Computed values

Task: estimate the r2SCAN result for Sc3Ru2Cu in Cmmm.
Answer: energy of formation -0.55 eV per atom

Q: What does r2SCAN give for BaPb2F6 in Immm (at 5 GPa)?
A: The lowest optical phonon at the zone centre (negative if imaginary) is 59.91 cm⁻¹, the mean electronic relative permittivity is 2.914 and the long-wavelength refractive index (mean over directions) is 1.707.